Computed values

bare Mo(110) vs. a-SiO2 (4.1 OH/nm²), initial uptake of tricarbonyl(trimethylenemethane)ruthenium after the inhibitor acetylacetone (enol) (100 Pa; a layer with a one-molecule gap in each cell wherever it stays), precursor at 10 Pa
functional: transition-state theory on rev-vdW-DF2//r2SCAN+rVV10 (no better than guessing on published processes)
remark: this method missed its lab check on sticking probabilities; first steps on ideal surfaces, not a film's selectivity; one patch of a glass that a learned potential made; the limits are for a further step that takes 1 s or no time; the reference surface relaxed to a lower form; the slab has a lower form; this approach missed its lab check on selectivity; uptake on Mo(110) is rough
lower bound on the orders of magnitude by which uptake is faster on Mo(110) than on SiO2 at 250 °C: -0.6
lower bound on the orders of magnitude by which uptake is faster on Mo(110) than on SiO2 at 350 °C: -0.7
upper estimate of log10 of the uptake rate on Mo(110) relative to SiO2 at 250 °C: 1.8
upper estimate of log10 of the uptake rate on Mo(110) relative to SiO2 at 350 °C: 3.3